Calculated properties

| formula | symmetry | case | functional | remark | result |
|---|---|---|---|---|---|
| Mg2SiSnSr | I4mm, No. 107 | - | DFT-LDA | - | lowest q = 0 optical phonon frequency ν_opt (minus sign if imaginary) 68.78 cm^-1 |
| RhCu3 | I4/mmm | Ag substituting for Cu (site 1 of 2), 1 in 24 | SG4 | - | electronic density of states near the Fermi level (within about 0.4 eV) 0.898 states/eV per atom |
| Ca3InN3 | P63/m, No. 176 | neutral H_i, 28-atom simulation cell, with respect to the elemental phases | r²SCAN | - | E_form -0.31 eV |
| LiTiIrSn | F-43m | - | HSE | - | lattice parameter a 6.248 Å; mass density 9.961 g/cc; average nearest-neighbour interatomic distance 2.705 Å; mean interatomic distance between lithium and its 8 nearest neighbouring atoms 2.705 Å |
| ordered ZrS1.5Te0.5 | C2/m, No. 12 | neutral V_Te, 36-atom simulation cell, with respect to the elemental phases | PET-OMat-S+D3(BJ) (machine-learned potential) | - | E_form 1.83 eV |
| ordered In0.2Al0.8Sb(1 0 0) | I-4, No. 82 | 19.7 Å slab | HISS+SOC | - | ionization energy 5.14 eV |
| IrPtSn4(1 0 1) | P4/mmm, No. 123 | 14.8 Å slab | SCAN+rVV10 | - | electron work function 4.47 eV |
| AlSi2Sr | P-3m1, No. 164 | - | r2SCAN+D3(BJ)-ATM | - | electronic density of states near the Fermi level (within about 0.4 eV) 0.180 states/eV per atom |
| O6Rh2W(0 0 1) | P42/mnm, No. 136 | 4.5 Å slab | r2SCAN+SOC | - | electron affinity χ 4.84 eV |
| As3B2In2P(0 1 0) | Cm, No. 8 | 7.5 Å slab | HSE | - | calculated minimum direct band gap 0.989 eV |
| In3Pd2Sc3 | P-62m, No. 189 | neutral V_Pd, 24-atom supercell | r²SCAN | - | average nearest-neighbor outward relaxation at the defect site -0.022 Å; maximum displacement of a host atom from its unrelaxed position 0.115 Å |
| AtCoO6Pb | P312, No. 149 | neutral H_i, 27-atom simulation cell, with respect to the elemental phases | HSE | doubtful: it includes the strain energy of another functional's geometry | E_form 2.65 eV |
| CrCuNi14 | P4/mmm, No. 123 | neutral N_i, 32-atom simulation cell, with respect to the elemental phases | r2SCAN-L | doubtful: it includes the strain energy of another functional's geometry | E_form 0.53 eV |
| AuCuEuGe2 | F222, No. 22 | - | GGA-PBEsol | - | mass density 9.961 g/cc; average nearest-neighbour interatomic distance 2.634 Å; mean interatomic distance between copper and its 4 nearest neighbouring atoms 2.524 Å; mean interatomic distance between gold and its 4 nearest neighbouring atoms 2.524 Å |
| CuMnRbS2 | I-4m2, No. 119 | - | HLE17 | - | largest atomic spin magnetic moment 4.423 Bohr magnetons |
| ordered Cd0.2Hg0.8S0.4Se0.6(1 0 0) | Imm2, No. 44 | 6.4 Å slab | HSE | - | calculated E_gap 1.63 eV |
| NbO7Y3 | C2221, No. 20 | - | OFR2 | - | electron effective mass m* 1.16 mₑ |
| Sc6Sn2O | Fm-3m | neutral Sn vacancy, 36-atom cell | GGA-PBEsol | - | electronic density of states near the Fermi level (within about 0.4 eV) 1.123 states/eV per atom |
| FePdPt4 | P4/mmm, No. 123 | - | GGA-PBEsol | without LO-TO splitting | highest phonon wavenumber at q = 0 (without LO–TO splitting) 262 cm^-1 |
| PbSnSe2 | R-3m | (11-20) surface, 8.5 Å film | GGA-PBEsol | - | ionization energy 4.48 eV |
| AlB2 | P6/mmm, No. 191 | F_B, 1 out of 36 | DFT-LDA | - | electronic density of states near the Fermi level (within about 0.4 eV) 0.126 states/eV per atom |
| SeSi | Cmc21, No. 36 | nanosheet, 1L nanosheet | r2SCAN+D3(BJ) | - | electron effective mass m* 0.38 mₑ |
| LaSn(0 0 1) | Cmcm, No. 63 | 8.8 Å slab | r2SCAN+SOC | - | electronic density of states near the Fermi level (within about 0.2 eV) 0.721 states/eV per atom |
| V4WRu | P4/mmm | - | GGA-PBEsol | - | bulk elastic modulus 248 GPa |
| Bi2HgSn | Fm-3m, No. 225 | - | r2SCAN+SOC | doubtful | electronic density of states near the Fermi level (within about 0.2 eV) 0.629 states/eV per atom; mean Fermi speed 7.044 10⁵ m/s |
| Hf2Pt3S7Se3 | - | neutral V_Se (site 1 of 3) in a sheet, 30-atom simulation cell, with respect to the elemental phases | BEEF-vdW | doubtful: it includes the strain energy of another functional's geometry | E_form 2.43 eV |
| SrAuAg | P-6m2 | - | MACE-MPA-0 (machine-learned potential) | - | second-order elastic constant C44 16.49 GPa; Hill-averaged Poisson ratio 0.339; aggregate compressional wave velocity V_P 2.664 km s⁻¹; v_t (polycrystal) 1.315 km s⁻¹; elastic Debye temperature θ_D 146.3 K |
| Ga2S2Te | R-3m, No. 166 | - | HSE06+D3(BJ) | - | electronic density of states near the Fermi level (within about 0.2 eV) 0.185 states/eV per atom |
| InGaTe3 | C2 | (100) surface, 6.4 Å film | MS1 | - | electron affinity χ 4.69 eV |
| Hf2Ir9Nb | P-3m1, No. 164 | - | revTPSS | doubtful: it includes the strain energy of another functional's geometry | alloy formation enthalpy from the Pm-3m parent compounds NbIr3 and HfIr3 -13.31 meV per atom |
| AuCHf2V | P4/mmm, No. 123 | - | GGA-PBEsol | - | electronic density of states near the Fermi level (within about 0.4 eV) 0.566 states/eV per atom; spin polarization near the Fermi level -6.80 % |
| GaZnZr4 | P4/mcc, No. 124 | neutral Zr_Zn, 24-atom supercell | r2SCAN+D3(BJ)-ATM | doubtful: the average over energy may be far from the value at the Fermi level itself, and can even change the other way | electronic density of states near the Fermi level (within about 0.4 eV) 0.970 states/eV per atom |